DFT results

Calculations on SnI2 (P-3m1) with r2SCAN+rVV10, averaged at 300 K yield a direction-averaged hole mass of 0.92 m0.
With a calculation of effective masses (r2SCAN on HSE06's structure, without spin-orbit coupling), we obtain for Ca6SiN2Se (No. 123) a direction-averaged hole mass of 0.42 m0, a m*_DOS,e of 0.43 m0, an electron effective mass in the lightest direction of 0.31 m0, a m*e along the heaviest axis of 0.76 m0, a vertical energy gap from the conduction band edge to the next band up of 0.05 eV and a density of states effective mass of holes mdh of 0.85 m0.